crystal & space group & theory & result \\
\hline
SrIrPt & Imma & r2SCAN & spontaneous magnetization 0.027 T; electron spin polarisation at εF -1 % \\
Bi3MgZn2O8 & P-1 & r2SCAN & spontaneous magnetization 0.032 T; electron spin polarisation at εF 21 % \\
Sr6Al2Bi & Immm & r2SCAN & spontaneous magnetization 0.034 T; electron spin polarisation at εF 31 % \\
RbAgRhF6 & P312 & r2SCAN & spontaneous magnetization 0.068 T \\